Simulation summary

pair of neutral Sn and La atoms in vacuum, lowest electronic state found, classical scattering by the repulsive part of the potential, by centre-of-mass energy / scalar-relativistic MP2 (remark: not checked against measurements; less sure, as one determinant describes the pair poorly) / momentum-transfer cross section at 100 eV 6.09 Å² / momentum-transfer cross section at 300 eV 3.79 Å² / momentum-transfer cross section at 1000 eV 2.12 Å² / momentum-transfer cross section at 3000 eV 1.13 Å²
Al(N(CH3)2)2* + TiBr4* → Al(N(CH3)2)2Br* + TiBr3* on the Al-terminated Al3Ti(110) surface / optB88-vdW//rev-vdW-DF2 (remark: the same calculation in rev-vdW-DF2 missed its lab check; the program warned about an electronic state) / E_act vs. separately adsorbed reactants 0.38 eV
Nb monomer on bare TiN(100) / r2SCAN+rVV10 (remark: this method missed its lab check on barriers; the program warned about an electronic state) / adatom migration barrier for hopping in the most favourable direction 0.408 eV
pair of neutral Cs and Lu atoms in vacuum, lowest electronic state found / scalar-relativistic r2SCAN / HOMO energy at 0.9 Å -3.74 eV / HOMO energy at 1 Å -3.96 eV / HOMO energy at 1.1 Å -4.11 eV / HOMO energy at 1.2 Å -3.19 eV / HOMO energy at 1.3 Å -3.02 eV / HOMO energy at 1.4 Å -3.39 eV
SiHF3 surface species on a NbSi2(10-12) slab with silicon termination / rev-vdW-DF2 (remark: some starts fell apart, so it may be short-lived) / change in zero-point energy upon adsorption 0.02 eV / Bader net charge Q_ads -0.05 e / ΔΦ (after minus before adsorption) at one adsorbate per 1.53 nm² 0.07 eV / maximum harmonic vibrational wavenumber of the adsorbate 2293 cm-1
Si30C10O55H30 model of organosilicate glass (SiCOH) with a methyl-to-silicon ratio of 1:3, reaction Si-CH3 + H2 → Si-H + CH4 of one molecule with one Si-CH3 bond, at one 1.84 Å bond picked as typical, with the attacked Si bonded to 3 O and 1 C, and the leaving C to 3 H and 1 Si at angles of 111°, 111° and 111° to the bond / PBE0-D3(BJ) on r2SCAN+rVV10 geometries (remark: the glass is a bond-switching model) / calculated gamma-point energy gap of the simulation cell before exposure to the molecule 8.08 eV / calculated Γ-point band gap of the supercell in the pre-reaction complex 8.13 eV / calculated band gap E_g at Γ for the transition structure 6.38 eV / calculated supercell band gap at Γ in the product state 8.12 eV
polar orthorhombic (Pca21) Hf0.5Zr0.5O2 with Mg on 3.12% of the cation sites and compensating vacancies on 1.56% of the O sites, (111) film at +3% biaxial strain, one quasi-random Zr16Hf15MgO63 cell, single domain, axis 1 the long one and 3 along the polarization as counted from fluorite / r2SCAN+rVV10 / clamped-ion piezoelectric coefficient e33 0.56 C/m² / internal-relaxation part of the piezoelectric stress coefficient e33 -1.89 C/m² / C33 at fixed internal atomic coordinates 414 GPa
N on Si's site with added H near the interface of pseudomorphic Si0.75Ge0.25 on Si(001), 3.7 Å into the Si from interface 1 / DFT-HSE06 (remark: one site in one model) / total spin moment in charge state 0 0.00 μ_B
α-quartz SiO2 in #154, interstitial Li (Li_i), charge 0, spin 1/2, about C1 symmetry, nucleus: O with 2 Si at 1.60 to 1.61 Å, 3.46 Å from the atom with the most spin / r2SCAN on HSE06 geometries (remark: this charge is never the stable one; its structure isn't quite that of the measured centre; in a test radical the isotropic part was over 25% off the all-electron value) / isotropic ¹⁷O hyperfine constant A_iso -22.6 MHz / anisotropic part b of the ¹⁷O hyperfine interaction (A∥ = a_iso + 2b) -1.57 MHz
reactant complex of the gas-phase reaction Hf(CH3O)(MeCp)2(CH3) + B(OH)(OSiH3)2 → Hf(OB(OSiH3)2)(MeCp)2(CH3) + CH3OH, singlet; second reactant: a molecular model of boron's hydroxyl; surface modeled: silica / ωB97X-D3(BJ) / entropy change from the isolated reactants at 298 K and 1 bar -196.2 J/(mol K) / sum of Hirshfeld atomic charges Σq over the fragment from reactant 1 0.12 e
CF2 on OH-terminated 4H-SiC(0001), all top-layer Si dangling bonds capped by OH, coverage 1.02 per nm², reacted: CHF2 (with H from the surface, on O) / HSE06-D3//r2SCAN+rVV10 (remark: not checked against measurements; an idealized termination; other products may be lower) / energy change on reactive adsorption of the gas-phase molecule (negative if exothermic) -2.56 eV
GaN(0001) with 75% of the surface Ga atoms terminated by NH2 and 25% by NH3, etch step *Ga + *NH2 + HF(g) → *Ga-F + NH3(g) (HF turning NH2 into NH3), 1.05 nm² cell / RPBE//r2SCAN+rVV10 (remark: not checked against measurements; includes a rearrangement after desorption; the polar slab has an unscreened field) / energy of the desorbed gaseous product relative to its adsorbed state -2.28 eV
gaseous trifluoroacetic acid (CF3COOH), C atom (bonded to 3 F and C), isolated molecule / r2SCAN on r2SCAN+rVV10 geometries / ground-state Bader charge of C 1.92 e / q_Bader(C) with the core hole (hole charge included) 0.94 e
gaseous CClBr, name: bromochloromethylene / r2SCAN-D4//ωB97X-D3(BJ) / adiabatic ionisation potential (AIP) 8.73 eV
AlClI(a) → AlI(a) + Cl(a) on NiAl(110)-Al/Ni / optB88-vdW//rev-vdW-DF2 (remark: this method puts whole depositions too far uphill) / energy of reaction with all species adsorbed separately 0.48 eV
an isolated pair of neutral Cr and Br atoms, lowest electronic state found, head-on collision, by centre-of-mass energy / scalar-relativistic ωB97M-V (remark: not checked against measurements) / internuclear separation at closest approach for E = 1000 eV 0.555 Å / internuclear separation at closest approach for E = 3000 eV 0.3871 Å
a Ga dangling bond (backed by three N) near the interface of SiO2 on the polar faces of GaN, 0.7 Å into the GaN from interface 1, the Ga face, (0001), of GaN against SiO2, total charge 0, reaction: Ga-H + HF → Ga-F + H2 / HISS (remark: one path at one site in one model; the H2 is bound to the site; an end point may not be fully relaxed; the path dips below its end; not checked against measurements) / reaction energy (negative = exothermic) -0.68 eV
reaction H2O* + I* → HI* + OH* on the Rh(111) surface / harmonic transition-state theory on rev-vdW-DF2 (remark: this method missed its lab check on barriers) / log10 of the forward rate constant in s⁻¹ at 200 °C, per site at unit coverages -7.9 / log10 of the forward rate constant in s⁻¹ at 300 °C, per site at unit coverages -4.5 / log10 of the forward rate constant in s⁻¹ at 400 °C, per site at unit coverages -2.1 / base-10 logarithm of the per-site reverse rate constant in s⁻¹ at 300 °C and unit coverages 11.9
reaction NbFCl4(g) + e⁻ → NbFCl3⁺(g) + Cl(g) + 2e⁻ / ωB97M-V//ωB97X-D3(BJ) (remark: not checked against measurements) / thermochemical onset at 0 K 10.94 eV
Cl at the Σ11 (332)[1-10] symmetric tilt grain boundary in fcc Cu, substituting on the most open Cu site, one solute atom per 1.20 nm² / DFT-r2SCAN (remark: this method missed its lab check) / solute segregation energy, referenced to a substitutional site in bulk Cu (negative values favour segregation) -0.96 eV
wurtzite CdS in P63mc, P on Cd's site / r2SCAN+rVV10 / distance between P and its nearest neighbor S in the +3 charge state 2.08 Å / P dopant offset from the lattice site at q = +3 0.01 Å
hydrolysis of the Si–F bond in Si(SiH3)3–F (a cluster model of halogen-etched silicon) in aqueous solution, 6 further explicit waters, in pure water, associative path / PBE0-D3(BJ)/SMD//B3LYP-D4 (remark: this method missed its lab check) / Gibbs free energy barrier at 25 °C (largest rise from the reactants or any preceding minimum) 56.9 kJ mol⁻¹ / common logarithm of the transition-state theory (TST) rate per bond per second in pure water at 25 °C 2.8
gas-phase reaction Zr(MeCp)2Me(OMe) + NH3 → Zr(MeCp)2Me(NH2) + MeOH / PBE0-D3(BJ)//ωB97M-V (remark: not checked against measurements; the saddle lies below the separated products; the barrier from the reactants' complex may be much higher) / Δ‡H (one step, 298 K, from separated reactants) 60.6 kJ mol⁻¹
gaseous AlClBr2, name: dibromochloroaluminium / ωB97M-V//ωB97X-D3(BJ) / vertical ionization energy 11.05 eV / adiabatic ionisation potential (AIP) 10.53 eV